Calculated properties

| formula | method | partial charge on the product's indium atom (Hirshfeld scheme) [e] | partial charge on the product's silicon atom (Hirshfeld scheme) [e] |
|---|---|---|---|
| homogeneous gas reaction InCl3 + SiF2 → In(SiClF2)Cl2 (bond insertion) | ωB97X-D3(BJ) | 0.54 | 0.38 |